DFT results

MS-B86bl run on TaVO5 (space group Pnma, orthorhombic) (remark: doubtful: it includes the strain energy of another functional's geometry) finished: formation energy = -2.50 eV/atom
r2SCAN+rVV10+SOC run on Ti2Mo5 (space group R-3m, rhombohedral) finished: electronic DOS in a window of about ±0.4 eV centered on the Fermi energy = 0.765 states/eV per atom
PET-OMat-S (machine-learned potential) run on Mg6Ga5N (space group R-3c, rhombohedral) finished: bulk modulus B = 47 GPa
r²SCAN run on Mg2ScNi9 (space group R-3m, rhombohedral), substitutional Cd impurity at the Mg site (Cd_Mg), 1 out of 6 finished: energy of substitution = 0.55 eV
BEEF-vdW run on CaScInO4 (space group Cmc2_1, orthorhombic) (remark: doubtful: it includes the strain energy of another functional's geometry) finished: formation energy = -2.72 eV/atom
HSE run on SnSi3 (space group Imm2) finished: cell parameter a = 4.027 Å, lattice parameter b = 13.26 Å, unit cell dimension c = 6.984 Å, volumetric mass density = 3.616 g/cm^3, mean NN distance = 2.416 Å, shortest distance between non-H atoms = 2.372 Å
PET-OMat-S (machine-learned potential) run on Ga5Al3As4Sb4 (space group Cm, monoclinic) finished: formation energy = -0.24 eV/atom
r2SCAN+D3(BJ)-ATM run on Sc3BiTe2 (110) (space group I4/mmm, tetragonal), 8.8 Å thin film finished: electronic DOS in a window of about ±0.2 eV centered on the Fermi energy = 0.503 states/eV per atom